HSE06 gives TiGe$_2$O$_6$ in #136 a calculated band gap of 3.31 eV. r2SCANh predicts that KBa$_{15}$Sr$_7$GdAs$_{16}$ in #1 has a largest atomic magnetic moment of 7.07 μB and a μ_0M_s of 0.05 T. r2SCAN gives interstitial Cu in Pb2GeO6 in P321 a single-atom copper binding energy in the host of 0.01 eV, a change in cell volume induced by one extra copper atom of 21.5 Å³ and a net spin moment change of the simulation cell after inserting one copper atom of 0.75 μB. r2SCAN+rVV10, against HSE06's band edges predicts that hydrogen in an interstitial position in ordered WSe$_{0.5}$S$_{1.5}$ in #194 has an energy separation between the deepest defect level and the nearest band edge of 0.33 eV, a position of the defect's donor level below E$_{CBM}$ of 0.33 eV, an acceptor CTL w.r.t. VBM of 1.23 eV and a defect formation energy of interstitial hydrogen in the +1 charge state for E$_F$ at the top of the valence band of 1.30 eV. r2SCAN gives Hf$_4$TlC$_2$Bi$_3$ in #166 a crystallographic density D$_x$ of 11.82 g/cm3, a ΔE vs. competing phases of 24 meV per atom, an E$_{coh}$ of 5.55 eV per atom and a density of states at the Fermi level of 0.30 per eV per atom. r2SCAN gives triclinic Tl2ZnB2O5 in #1 a heat of formation of -1.87 eV per atom. r2SCAN gives AgBiOS in #129 a bulk modulus of 86 GPa. HSE06 predicts that Ac$_2$GaAlO$_6$ in #123 has a calculated smallest direct band-gap energy E$_g$,dir of 5.56 eV. r2SCAN gives ThSi in #63 a shear modulus μ of 31 GPa and a Young's modulus of 84 GPa. r2SCAN gives Mg$_2$HgCdS$_4$ in #121 a shear modulus μ of 18 GPa and a Young's modulus of 49 GPa. r2SCAN gives helium in an interstitial position in Sc$_3$HfN in #156 a single-atom helium binding energy in the host of -1.77 eV, a change in cell volume induced by one extra helium atom of 2.8 Å³ and a net spin moment change of the simulation cell after inserting one helium atom of 1.69 μB. r2SCAN+rVV10 predicts that KCdAs in #62 (elements: metals) has a lowest antisite pair formation energy of 2.07 eV. r2SCAN gives Ni23Ge6Se4 in C222 a V/N of 12.5 Å³ per atom. r2SCAN gives ScO$_2$ in #12 a shear modulus μ of 95 GPa and a Young's modulus of 244 GPa. r2SCAN gives BiScO3 in R3c an ε$_{elec}$ from r2SCAN of 5.43. r2SCAN gives KScOF$_2$ in #123 a bulk modulus of 100 GPa. r2SCAN predicts that B33 HfNi (elements: metals) has a lowest antisite pair formation energy of 3.23 eV. LDA predicts that Fe$_2$Ni$_6$P in #65 has a shear modulus μ of 98 GPa and a Young's modulus of 258 GPa. r2SCAN+rVV10 predicts that CsGaC9Te2 in Fmmm has a V/N of 18.8 Å³ per atom. r2SCAN predicts that AgAu6Sc7O14 in P-1 has a calculated band gap of 2.27 eV. r2SCAN gives BePdCl$_6$ (1 $\bar{1}$ 0) in #1 a surface energy σ of 0.04 J/m2. r2SCAN predicts that Li$_2$MgZrO$_4$ in #44 has a V/N of 10.0 Å³ per atom. r2SCAN predicts that Os3Ga2As5 in I-43m has a shear modulus μ of 112 GPa and a Young's modulus of 278 GPa. r2SCAN+rVV10 gives SrZnAsF in #166 a heat of formation of -2.09 eV per atom.